Simulation summary

Task: estimate the r²SCAN+rVV10 result for inverse perovskite La3InO (remark: metallic, and in good metals electrons carry most of the heat).
Answer: electronic thermal conductivity by Wiedemann Franz at 300 K (r2SCAN) 29 W/(m K), bulk over shear modulus 1.75, longitudinal sound speed 4.28 km/s, transverse sound speed 2.43 km/s, mean sound speed 2.71 km/s, Debye temperature 272 K and minimum lattice thermal conductivity 0.58 W/(m K)

Task: estimate the r²SCAN result for In1 Li2 Pd1 (F-43m, cubic) (remark: metallic, and in good metals electrons carry most of the heat).
Answer: electronic thermal conductivity by Wiedemann Franz at 300 K 86 W/(m K), bulk over shear modulus 3.03, longitudinal sound speed 3.95 km/s, transverse sound speed 1.89 km/s, mean sound speed 2.13 km/s, Debye temperature 251 K and minimum lattice thermal conductivity 0.68 W/(m K)

Task: estimate the r²SCAN result for Hf1 N1 Ta2 (P4/nmm, tetragonal) (remark: metallic, and in good metals electrons carry most of the heat).
Answer: electronic thermal conductivity by Wiedemann Franz at 300 K 21 W/(m K), bulk over shear modulus 2.73, longitudinal sound speed 4.69 km/s, transverse sound speed 2.32 km/s, mean sound speed 2.61 km/s, Debye temperature 314 K and minimum lattice thermal conductivity 0.85 W/(m K)

Task: estimate the r²SCAN result for ScNiGa2 (Cmcm) (remark: metallic, and in good metals electrons carry most of the heat).
Answer: electronic thermal conductivity by Wiedemann Franz at 300 K 38 W/(m K), bulk over shear modulus 1.72, longitudinal sound speed 5.66 km/s, transverse sound speed 3.24 km/s, mean sound speed 3.60 km/s, Debye temperature 431 K and minimum lattice thermal conductivity 1.1 W/(m K)

Task: estimate the r²SCAN result for Ge1 La1 Pt1 (I4_1md, tetragonal) (remark: metallic, and in good metals electrons carry most of the heat).
Answer: electronic thermal conductivity by Wiedemann Franz at 300 K 6.1 W/(m K), bulk over shear modulus 3.29, longitudinal sound speed 3.95 km/s, transverse sound speed 1.84 km/s, mean sound speed 2.07 km/s, Debye temperature 216 K and minimum lattice thermal conductivity 0.52 W/(m K)

Task: estimate the r²SCAN result for SrCu2Ge2 (I4/mmm) (remark: metallic, and in good metals electrons carry most of the heat).
Answer: electronic thermal conductivity by Wiedemann Franz at 300 K 66 W/(m K), bulk over shear modulus 1.68, longitudinal sound speed 4.72 km/s, transverse sound speed 2.72 km/s, mean sound speed 3.02 km/s, Debye temperature 340 K and minimum lattice thermal conductivity 0.81 W/(m K)

Task: estimate the r²SCAN result for C1 Si1 Zr3 (Cmcm, orthorhombic) (remark: metallic, and in good metals electrons carry most of the heat).
Answer: electronic thermal conductivity by Wiedemann Franz at 300 K 23 W/(m K), bulk over shear modulus 1.60, longitudinal sound speed 6.88 km/s, transverse sound speed 4.01 km/s, mean sound speed 4.45 km/s, Debye temperature 513 K and minimum lattice thermal conductivity 1.2 W/(m K)

Q: What does r²SCAN give for ZnAl3 (R-3m) (remark: metallic, and in good metals electrons carry most of the heat)?
A: The electronic thermal conductivity by Wiedemann Franz at 300 K is 190 W/(m K), the bulk over shear modulus is 2.37, the longitudinal sound speed is 6.07 km/s, the transverse sound speed is 3.16 km/s, the mean sound speed is 3.53 km/s, the Debye temperature is 421 K and the minimum lattice thermal conductivity is 1.1 W/(m K).

Task: estimate the r²SCAN result for Rh3 Zn1 (I4/mmm, tetragonal) (remark: metallic, and in good metals electrons carry most of the heat).
Answer: electronic thermal conductivity by Wiedemann Franz at 300 K 65 W/(m K), bulk over shear modulus 2.34, longitudinal sound speed 5.68 km/s, transverse sound speed 2.96 km/s, mean sound speed 3.32 km/s, Debye temperature 414 K and minimum lattice thermal conductivity 1.1 W/(m K)

Q: What does r²SCAN give for Al2 Pt5 Y1 (I4/mmm, tetragonal) (remark: metallic, and in good metals electrons carry most of the heat)?
A: The electronic thermal conductivity by Wiedemann Franz at 300 K is 71 W/(m K), the bulk over shear modulus is 2.57, the longitudinal sound speed is 4.43 km/s, the transverse sound speed is 2.24 km/s, the mean sound speed is 2.52 km/s, the Debye temperature is 299 K and the minimum lattice thermal conductivity is 0.79 W/(m K).

Task: estimate the r²SCAN result for Ca1 In2 Pd4 Y1 (P-6m2, hexagonal) (remark: metallic, and in good metals electrons carry most of the heat).
Answer: electronic thermal conductivity by Wiedemann Franz at 300 K 54 W/(m K), bulk over shear modulus 2.69, longitudinal sound speed 4.04 km/s, transverse sound speed 2.02 km/s, mean sound speed 2.26 km/s, Debye temperature 246 K and minimum lattice thermal conductivity 0.60 W/(m K)

Task: estimate the r²SCAN result for AgAu5Si (P4/mmm) (remark: metallic, and in good metals electrons carry most of the heat).
Answer: electronic thermal conductivity by Wiedemann Franz at 300 K 78 W/(m K), bulk over shear modulus 4.79, longitudinal sound speed 3.39 km/s, transverse sound speed 1.37 km/s, mean sound speed 1.55 km/s, Debye temperature 177 K and minimum lattice thermal conductivity 0.50 W/(m K)

Q: What does r²SCAN give for Cr (chromium) (Pm-3n, cubic) (remark: metallic, and in good metals electrons carry most of the heat)?
A: The electronic thermal conductivity by Wiedemann Franz at 300 K is 34 W/(m K), the bulk over shear modulus is 2.22, the longitudinal sound speed is 7.64 km/s, the transverse sound speed is 4.05 km/s, the mean sound speed is 4.53 km/s, the Debye temperature is 598 K and the minimum lattice thermal conductivity is 1.7 W/(m K).
In experiments on Cr (Im-3m), the transverse speed of sound is 4.03 km/s (isotropic). In experiments on Cr (phase not stated), the longitudinal speed of sound is 6608 m/s (isotropic, derived from tabulated elastic moduli) and the Debye temperature is 630 K (mostly from low-temperature calorimetry).

Task: estimate the r²SCAN result for Mg3 Pd1 Zn2 (P4/mmm, tetragonal) (remark: metallic, and in good metals electrons carry most of the heat).
Answer: electronic thermal conductivity by Wiedemann Franz at 300 K (PBEsol) 92 W/(m K), bulk over shear modulus 2.01, longitudinal sound speed 4.76 km/s, transverse sound speed 2.60 km/s, mean sound speed 2.90 km/s, Debye temperature 338 K and minimum lattice thermal conductivity 0.85 W/(m K)

Q: What does r²SCAN+rVV10 give for rock-salt thorium monoarsenide (remark: metallic, and in good metals electrons carry most of the heat)?
A: The electronic thermal conductivity by Wiedemann Franz at 300 K (r2SCAN) is 42 W/(m K), the bulk over shear modulus is 2.09, the longitudinal sound speed is 4.34 km/s, the transverse sound speed is 2.35 km/s, the mean sound speed is 2.62 km/s, the Debye temperature is 260 K and the minimum lattice thermal conductivity is 0.56 W/(m K).

Task: estimate the r²SCAN result for As1 Nb1 Si1 (P4/nmm, tetragonal) (remark: metallic, and in good metals electrons carry most of the heat).
Answer: electronic thermal conductivity by Wiedemann Franz at 300 K 18 W/(m K), bulk over shear modulus 1.55, longitudinal sound speed 6.67 km/s, transverse sound speed 3.93 km/s, mean sound speed 4.35 km/s, Debye temperature 512 K and minimum lattice thermal conductivity 1.3 W/(m K)